hexagonal La₂O₃, Co_La, net spin 5 μB at charge +1 and 4 μB at charge 0
functional: DFT (r2SCAN)
remark: the host also self-traps holes; such barriers missed their lab check, and real ones can be far lower
classical capture barrier from the configuration-coordinate curves (hole capture at charge 0): 0.00 eV
Marcus capture barrier (hole capture at charge 0): 0.00 eV